compound  space group  method  computed direct QP gap (G₀W₀+SOC) [eV]  computed energy of the minimum direct gap above E$_{g}$ in G₀W₀ with SO coupling [eV]
gamma-WO$_{3}$  -  G0W0@r²SCAN (with r²SCAN's spin-orbit coupling added)  3.05  0.00
MgAl2GeN4  I-42m  G0W0@r²SCAN (with r²SCAN's spin-orbit coupling added)  5.37  0.00
ordered AgGa$_{0.5}$Al$_{0.5}$Se$_{2}$  I-4  G0W0@r²SCAN (with r²SCAN's spin-orbit coupling added)  2.01  0.00
CsYCdSe$_{3}$  Cmcm  G0W0@r²SCAN (with r²SCAN's spin-orbit coupling added)  3.64  0.00
AgCd$_{2}$GaSe$_{4}$  Cm  G0W0@r²SCAN (with r²SCAN's spin-orbit coupling added)  0.50  0.00
monoclinic Ga$_{2}$S$_{3}$  Cc  G0W0@r²SCAN (with r²SCAN's spin-orbit coupling added)  3.38  0.00
As$_{2}$TeSe$_{2}$  P2$_{1}$/c  G0W0@r²SCAN (with r²SCAN's spin-orbit coupling added)  1.95  0.19
2H-SnS$_{2}$  -  G0W0@r²SCAN (with r²SCAN's spin-orbit coupling added)  2.85  0.55
P$_{4}$S$_{6}$  P2$_{1}$/c  G0W0@r²SCAN  3.74  0.12
La$_{2}$Te$_{2}$S  Cmc2$_{1}$  G0W0@r²SCAN (with r²SCAN's spin-orbit coupling added)  2.23  0.11
spinel Mg$_{2}$GeO$_{4}$  -  G0W0@r²SCAN (with r²SCAN's spin-orbit coupling added)  6.62  0.00
anti-Ruddlesden–Popper Ca$_{4}$Bi$_{2}$O  -  G0W0@r²SCAN (with r²SCAN's spin-orbit coupling added)  1.73  0.27
chalcopyrite-type BeSiP$_{2}$  -  G0W0@r²SCAN  2.12  0.00
Ba$_{3}$Lu$_{2}$O$_{6}$  I4/mmm  G0W0@r²SCAN (with r²SCAN's spin-orbit coupling added)  4.11  0.00
Sr$_{2}$SBr$_{2}$  P-3m1  G0W0@r²SCAN (with r²SCAN's spin-orbit coupling added)  6.19  0.39
Hg$_{2}$SnSe$_{4}$  I-4  G0W0@r²SCAN (with r²SCAN's spin-orbit coupling added)  0.97  0.00
Sr$_{5}$Si$_{2}$N$_{6}$  P2$_{1}$2$_{1}$2$_{1}$  G0W0@r²SCAN (with r²SCAN's spin-orbit coupling added)  3.13  0.01
Rb4HfSe4  P42/nmc  G0W0@r²SCAN (with r²SCAN's spin-orbit coupling added)  4.46  0.00
LiCaBi  Pnma  G0W0@r²SCAN (with r²SCAN's spin-orbit coupling added)  1.00  0.01
SrSI  C2/m  G0W0@r²SCAN (with r²SCAN's spin-orbit coupling added)  4.75  0.03
VAsO$_{4}$  Pbcn  G0W0@r²SCAN (with r²SCAN's spin-orbit coupling added)  4.51  0.06
ZnSiF$_{6}$  R-3  G0W0@r²SCAN (with r²SCAN's spin-orbit coupling added)  11.60  0.24
alpha-PbO  P4/nmm  G0W0@r²SCAN (with r²SCAN's spin-orbit coupling added)  3.34  1.14
skutterudite Rh$_{2}$Ge$_{3}$Se$_{3}$  -  G0W0@r²SCAN (with r²SCAN's spin-orbit coupling added)  1.13  0.04